Calculated properties

P6_3/mmc WSe2(0001) on a R-3c Al2O3(0001) substrate | r2SCAN+rVV10 | work of separation (WoS) 0.472 J m⁻² | shortest nearest-neighbour distance across the interface 2.83 Å | interface dipole barrier -0.379 eV